DFT results

According to r2SCAN, Sc5NS4 [I4/mmm] has a mean Bader atomic volume of scandium of 10.5 Å^3, a mean Bader atomic volume of nitrogen of 17.4 Å^3 and a mean Bader atomic volume of sulfur of 24.1 Å^3.
At the r2SCAN level, Ti2Cr [I4/mmm] shows a Ti 3d contribution to N(E_F) in states per eV per Ti atom of 0.52 and a Cr 3d contribution to N(E_F) in states per eV per Cr atom of 0.23.
At the HSE06 level, Mg2In2S5 [P-3m1] shows a calculated smallest direct band-gap energy E_g,dir of 2.16 eV and a calculated SOC-corrected band gap of 2.14 eV.
At the r2SCAN+SOC level, RhTeBr [P3m1] shows a magnitude of the valence-band spin splitting of 130 meV, a linear-in-k valence-band spin-splitting parameter of 0.32 eV Å and a spin splitting of the conduction band of 6 meV.
According to r2SCAN, zinc metatitanate [P-1] has a valence-band separation E_v1 − E_v2 of 0.01 eV.
According to r2SCAN, Ba2Pd5In3 [Ibam] has an E_form of -0.63 eV atom⁻¹.
According to r2SCAN, VCoNiAl [F-43m] has an interband contribution to ε_2 at 3 eV of 22 and an interband contribution to ε_2 at 5 eV of 5.8.
According to r2SCAN, Sc2Se3 [R-3c] has an elastic shear modulus of 33.3 GPa, a Young's modulus E of 86.6 GPa, a ν of 0.30, a mass density of 4.47 g cm⁻³, a bulk modulus of 71.8 GPa and a universal anisotropy index A^U of 0.22. In the lab, Sc2Se3 (Sc2S3 type, orthorhombic, Fddd) shows a density of 4.55 g/cm³ (298 K).
According to r2SCAN, Ba5Pd2Zn5 [C2/m] has an optical dielectric constant (real part, 633 nm) of -8.4 and an imaginary permittivity ε″ at 633 nm of 10.
According to r2SCAN, rock salt americium(III) nitride has an E_form of -1.30 eV atom⁻¹.
At the HSE06 level, zinc gallium sulfide [R-3m] shows a calculated E_g of 2.15 eV.
At the r2SCAN+rVV10 level, SrNiSb [P63/mmc] shows a L* value of 72, a colour parameter a* of -7, a CIELAB b* of 20 and a chroma in the CIE L*a*b* colour space of 21.
At the r2SCAN level, La2Pt4BiSb3 [P-4m2] shows a principal EFG component V_zz at the La site of 1.60 ×10²¹ V/m², a quadrupole asymmetry parameter for lanthanum of 0.44, a magnitude of e²qQ/h at the La site of 7.96 MHz, a position of the highest-frequency peak in the lanthanum NQR spectrum of 1.67 MHz, a principal EFG component V_zz at the Bi site of -33.3 ×10²¹ V/m² and a quadrupole asymmetry parameter for bismuth of 0.00.
According to r2SCAN, AgTeF6 [P-31c] has a principal EFG component V_zz at the Ag site of -1.96 ×10²¹ V/m², a quadrupole asymmetry parameter for silver of 0.00, a principal EFG component V_zz at the Te site of -0.41 ×10²¹ V/m², a quadrupole asymmetry parameter for tellurium of 0.00, a principal EFG component V_zz at the F site of 16.9 ×10²¹ V/m² and a quadrupole asymmetry parameter for fluorine of 0.05.
According to HSE06, RbNaAu2Se2 [Amm2] has a calculated E_g of 2.36 eV.
According to r2SCAN, Ag2ClF [Cmce] has a shortest Ag–F bond length of 2.15 Å and a shortest Ag–Cl bond length of 2.39 Å.
At the r2SCAN level, NiAu5In4 [C2/m] shows a bandwidth of hyperbolic dispersion of 0.00 eV and a mean imaginary part of the interband dielectric function from 800 to 2500 nm of 51.
According to r2SCAN, ScGa4 [Imma] has a volume per atom of 17.1 Å3/atom.
At the r2SCAN+rVV10 level, C16H8I2N2O2 [P21/c] shows a shortest H–N bond length of 1.02 Å, a shortest C–H bond length of 1.08 Å, a shortest C–O bond length of 1.23 Å, a first-neighbor distance r(C–C) of 1.36 Å and a shortest C–I bond length of 2.10 Å.
At the r2SCAN level, WCo3 [I4/mmm] shows an elastic modulus c11 of 365 GPa, an elastic modulus c12 of 246 GPa, an elastic modulus c13 of 210 GPa, an elastic modulus c33 of 433 GPa, an elastic modulus c44 of 185 GPa and an elastic modulus c66 of 224 GPa.
According to r2SCAN+rVV10, K2PdBr4F2 [C2/m] has a 3p-projected electron count per K site in the occupied bands of 6.0, a barycentre of the filled part of the K 3p band referenced to the valence band edge E_v of -11.97 eV, a 4d-projected electron count per Pd site in the occupied bands of 8.2, a barycentre of the filled part of the Pd 4d band referenced to the valence band edge E_v of -3.78 eV, a 4p-projected electron count per Br site in the occupied bands of 5.4 and a barycentre of the filled part of the Br 4p band referenced to the valence band edge E_v of -1.68 eV.
According to r2SCAN+SOC, Ti2VCo3 [P-3m1] has a magnetocrystalline anisotropy coefficient of -0.13 MJ/m³, a magneto-crystalline anisotropy energy E_MCA of -0.015 meV per magnetic atom and a total spin magnetisation (μ₀M_spin) of 0.61 T.
According to r2SCAN+rVV10, C11H12ClN3S2 [P-1] has an elastic modulus c24 of 3.0 GPa, an elastic modulus c25 of -1.7 GPa, an elastic modulus c26 of -4.9 GPa, an elastic modulus c34 of 3.9 GPa, an elastic modulus c35 of 1.9 GPa and an elastic modulus c36 of -0.5 GPa.
At the r2SCAN+rVV10 level, KTlCdBr4 [P21/m] shows a calculated E_g of 3.83 eV.